DFT results

We ran r2SCAN+rVV10 on chalcopyrite CuBS2 and found that its hole mass in the heaviest direction is 0.98 mₑ, its holes' distance to the next band at their edge is 0.27 eV, its electrons' least distance to the next band, among the states near their edge is 1.15 eV, its holes' least distance to the next band, among the states near their edge is 0.23 eV and its limited density-of-states mass of the electrons is 0.47 mₑ.

When 6H hexagonal perovskite Ba3SrTa2O9 is calculated with the Bethe-Salpeter equation (on r2SCAN's bands), the total oscillator strength of the first bright exciton is 0.16 per nm³, the height of the lowest singlet exciton above the lowest triplet is 105.7 meV, the best-polarised oscillator strength of the first bright exciton is 0.2 per nm³, the binding energy of the lowest singlet exciton by the Bethe-Salpeter equation is 1.347 eV, the height of the first bright exciton above the lowest singlet is 259 meV and the separation of the lowest singlet from the first that isn't dark is 259 meV.

We ran r2SCAN+rVV10 on NaPaXe2Cl6 in Fm-3m and found that its volume is 32 Å³ per atom.

We ran r2SCAN+rVV10 on Na2GeSeCl2 in P2_1/m and found that its formation energy is -1.5 eV per atom.

We ran rev-vdW-DF2 on Ta2H in Cm and found that its formation energy is -0.1 eV per atom. Experimentally, Ta2H (phase not stated) has a formation enthalpy of -32.6 kJ/mol (single crystal, 298 K).

When Rb2ZrBr6 in Fm-3m is calculated with HSE06, the calculated least direct gap is 3.77 eV.

We ran r2SCAN on TlAu(CN)4 in C2/m and found that its calculated band gap is 4.3 eV.

When BiHg2BeF7 in Pc is calculated with HSE06, the electronic permittivity is 2.80, the lowest optical vibration at Γ is 26 cm⁻¹ and the highest vibration at Γ, with the longitudinal shift is 926 cm⁻¹.

We ran HSE06 on ZnSc2O4 in Fd-3m and found that its calculated least direct gap is 4.88 eV.

We ran r2SCAN on alpha-BeH2 and found that its net magnetic moment is 0.0 μB per atom.

When K4Ge(P2S6)2 in C2/c is calculated with r2SCAN, of the electrons alone, at long wavelengths, the birefringence is 0.187 and the refractive index is 2.042.

When TlGaS3 in Cmc21 is calculated with G₀W₀@r2SCAN (with r2SCAN's spin-orbit coupling added), the calculated least direct gap by G0W0 with spin-orbit coupling is 1.50 eV and the calculated excess of the least direct gap over the band gap by G0W0 with spin-orbit coupling is 0.08 eV.

We ran r2SCAN+rVV10 on K2AsP2 in Fmmm and found that its volume is 29 Å³ per atom.

When ZrVO3(PO4) in P-1 is calculated with r2SCAN, of the electrons alone, at long wavelengths, the refractive index is 1.759 and the birefringence is 0.032.

When LiNiSb in P-3m1 is calculated with PBEsol, the volume is 16 Å³ per atom.

When BiH3F6 in R3 is calculated with HSE06, the net magnetic moment is 0.0 μB per atom.